- fcc ScH2: PBEsol enthalpy of formation -0.8 eV atom⁻¹; vs experiment: formation enthalpy -200.4 kJ/mol (CaF2 type, 298 K)
- monoclinic Ga4Al4NP7 (Cm, No. 8): HSE06@PBE computed min. direct gap 0.916 eV
- orthorhombic TiNiSi2 (Pmn2_1, No. 31), +0.8% equibiaxial strain in (001): PBEsol distance from nickel to the furthest atom in its first coordination sphere 2.525 angstrom, out-of-plane strain ε_⊥ for the (001) orientation -0.522 %
- rhombohedral Mg2SnGeO6 (R3, No. 146): revPBE+D3(BJ) bulk elastic modulus 151 GPa
- tetragonal InLiO (P4/mmm, No. 123): MS2 N(E) within ~0.2 eV of E_F 0.152 states/eV per atom
- rhombohedral B2NP (R3m, No. 160), +2% biaxial (0001) strain at constant perpendicular cell length: GFN1-xTB (tight binding) computed band gap 0.9 eV
- AgYO2 (P63/mmc), -1% biaxial strain in the (11-20) plane: PET-OMAD-S (machine-learned potential) strain energy 2.634 meV atom⁻¹, average in-plane stress (σ_xx + σ_yy)/2 (tensile > 0) -2.578 GPa
- cubic Pd (Fm-3m, No. 225): PBE bulk elastic modulus 172 GPa; vs experiment: bulk modulus 195 GPa (corrected for zero-point effects)